Computed values

DFT (r2SCAN) predicts that HfPd<sub>5</sub> (space group Cmmm, no. 65) has an imaginary part of the interband dielectric function at 3 eV of 17 and an imaginary part of the interband dielectric function at 5 eV of 8.6.
DFT (r2SCAN) gives Pd<sub>3</sub>AgAu<sub>12</sub> (space group P4/mmm, no. 123) an imaginary part of the interband dielectric function at 3 eV of 8.5 and an imaginary part of the interband dielectric function at 5 eV of 5.0.
DFT (r2SCAN) predicts that CaScIn (space group Pnma) has an imaginary part of the interband dielectric function at 3 eV of 7.3 and an imaginary part of the interband dielectric function at 5 eV of 5.7.
DFT (r2SCAN) predicts that SrIn2Sn6 (space group Cmmm) has an imaginary part of the interband dielectric function at 0.5 eV of 178, an imaginary part of the interband dielectric function at 0.75 eV of 118, an imaginary part of the interband dielectric function at 1 eV of 80, an imaginary part of the interband dielectric function at 1.25 eV of 50, an imaginary part of the interband dielectric function at 1.5 eV of 37 and an imaginary part of the interband dielectric function at 2 eV of 23.
DFT (r2SCAN) predicts that Mg<sub>2</sub>Pt<sub>3</sub>In (space group Cmmm, no. 65) has an imaginary part of the interband dielectric function at 3 eV of 11 and an imaginary part of the interband dielectric function at 5 eV of 6.2.
DFT (r2SCAN) predicts that MnFeZn<sub>2</sub> (space group I4/mmm, no. 139) has an imaginary part of the interband dielectric function at 3 eV of 11 and an imaginary part of the interband dielectric function at 5 eV of 7.8.
DFT (r2SCAN) predicts that ScGa<sub>2</sub>Al<sub>3</sub> (space group C2/c, no. 15) has an imaginary part of the interband dielectric function at 3 eV of 21 and an imaginary part of the interband dielectric function at 5 eV of 6.4.
DFT (r2SCAN) gives Sc4Ni2PdCu (space group R-3m) an imaginary part of the interband dielectric function at 3 eV of 8.4 and an imaginary part of the interband dielectric function at 5 eV of 9.0.
DFT (r2SCAN) predicts that Y4PtSe2S (space group P2/m) has an imaginary part of the interband dielectric function at 3 eV of 4.5 and an imaginary part of the interband dielectric function at 5 eV of 7.0.
DFT (r2SCAN) gives Nb<sub>8</sub>Al (space group Fmmm, no. 69) an imaginary part of the interband dielectric function at 3 eV of 15 and an imaginary part of the interband dielectric function at 5 eV of 14.
DFT (r2SCAN) predicts that Ag<sub>3</sub>ZnIn<sub>2</sub> (space group C2/c, no. 15) has an imaginary part of the interband dielectric function at 0.5 eV of 100, an imaginary part of the interband dielectric function at 0.75 eV of 64, an imaginary part of the interband dielectric function at 1 eV of 53, an imaginary part of the interband dielectric function at 1.25 eV of 46, an imaginary part of the interband dielectric function at 1.5 eV of 38 and an imaginary part of the interband dielectric function at 2 eV of 25.
DFT (r2SCAN) gives Sc<sub>6</sub>BiAs<sub>2</sub>S<sub>3</sub> (space group C2/m, no. 12) an imaginary part of the interband dielectric function at 3 eV of 9.4 and an imaginary part of the interband dielectric function at 5 eV of 8.1.
DFT (r2SCAN) predicts that Sc10Ge3Si3 (space group P-62m) has an imaginary part of the interband dielectric function at 3 eV of 13 and an imaginary part of the interband dielectric function at 5 eV of 9.2.
DFT (r2SCAN) gives NbMoZn<sub>4</sub> (space group F-43m, no. 216) an imaginary part of the interband dielectric function at 3 eV of 19 and an imaginary part of the interband dielectric function at 5 eV of 6.8.
DFT (r2SCAN) gives Y<sub>4</sub>Rh<sub>2</sub>Pt (space group R-3m, no. 166) an imaginary part of the interband dielectric function at 3 eV of 8.7 and an imaginary part of the interband dielectric function at 5 eV of 10.
DFT (r2SCAN) predicts that Mg<sub>2</sub>RuSi<sub>2</sub> (space group C2/m, no. 12) has an imaginary part of the interband dielectric function at 3 eV of 15 and an imaginary part of the interband dielectric function at 5 eV of 8.1.